crystal, symmetry, system, expt., theory, formation energy [eV atom⁻¹]
La2Pd5Ga3, Ibam, -, -, r2SCAN, -0.85
La4Bi3Te, R-3m, -, -, r2SCAN+rVV10, -1.46
AlZn₂₆S₂₇, F-43m, -, -, r2SCANh, -1.00
InNd₂Te, Fm-3m, -, -, r2SCAN, -0.81
Al₄Ag₈Tb, I4/mmm, -, -, r2SCAN, -0.07
V₁₆FeSi₇O₅₆, P-1, -, -, r2SCAN, -2.52
SnHgCu₂Se₃S, Cm, -, -, r2SCAN, -0.35
MoCaN₂, P6₃/mmc, spin polarisation off, -, r2SCAN, -1.09
Al₅Co₆Nb, Cmmm, -, -, r2SCAN, -0.47
Ga₃Ca₂, Immm, -, -, r2SCAN, -0.48
Sn₂Ni₂Sm, P2₁/m, -, -, r2SCAN, -0.54
CoAl31O48, R3, -, -, r2SCAN, -3.24
Ba2Bi2O2Te3, C2/m, -, -, HSE06+D3, -1.52
SnCuLi₂, F-43m, -, -, r2SCAN, -0.33
Bi₃ErO₆, R-3, -, -, HSE06, -1.72
InRh₃Ca₂, R-3m, -, -, r2SCAN, -0.52
SnCu₂Se₂S, Cc, -, -, r2SCAN, -0.37
half-Heusler BiPtHo, -, -, -, r2SCAN, -1.18
Ti₄HfN₄, I4/m, -, -, PBEsol, -1.76
NiTlS, P2₁/c, -, -, r2SCAN, -0.36
Sn₁₅La₄SrC, P4/mmm, spin polarisation off, -, r2SCAN, -0.38
Pd₂ScSi, Pnma, -, -, r2SCAN, -0.95
LaB₃O₆, C2/c, -, -, r2SCAN, -2.98
AlOsCo₄, C2/m, -, -, r2SCAN, -0.05
CuSr₂N₂, I4/mmm, -, -, r2SCAN+rVV10, -0.62
cubic MoAg₂O₄, -, -, "formation enthalpy = -840.6 kJ/mol, or -1.245 eV/atom (298.15 K)", HSE06, -1.18
D03 Ta3W, Fm-3m, -, -, r2SCAN, -0.04
BiSn₈Mg₈Sb₁₅, C2, -, -, HSEsol, -0.18
AlRb₃O₃, C2/m, -, -, r2SCAN, -2.11
MoGe2, P6222, -, -, r2SCAN, -0.05
Be₁₅AuGe₁₆P₃₂, P-4, -, -, r2SCAN, -0.31
PbRhSr, Pnma, -, -, r2SCAN, -0.48